We ran HSE06 hybrid DFT on the (001) surface of MoCo8 in I4/mmm (3.5 Å film) and found that its density of electronic states g(E) within roughly 0.2 eV on either side of the Fermi level is 0.210 states/eV per atom, its spin polarisation in the vicinity of the Fermi level is -46.29 % and its maximum local spin moment is 2.195 μ_B. When the (001) surface of NbRu6Al5 in Immm (12.7 Å film) is calculated with r²SCAN+SOC, the density of electronic states g(E) within roughly 0.2 eV on either side of the Fermi level is 0.741 states/eV per atom. We ran MS0 on a (100)-oriented surface of CrIr2Rh in I-4m2 (film 7.5 angstroms in thickness) and found that its density of electronic states g(E) within roughly 0.2 eV on either side of the Fermi level is 1.169 states/eV per atom, its spin polarisation in the vicinity of the Fermi level is 25.45 % and its maximum local spin moment is 3.403 μ_B. We ran HISS on a (100)-oriented surface of FePd2Cu in I4/mmm (film 7.8 angstroms in thickness) (remark: doubtful: the cells may be in different spin or electronic states, so their differences needn't come from the stated change) and found that its density of electronic states g(E) within roughly 0.2 eV on either side of the Fermi level is 0.198 states/eV per atom, its spin polarisation in the vicinity of the Fermi level is 5.70 % and its maximum local spin moment is 3.695 μ_B.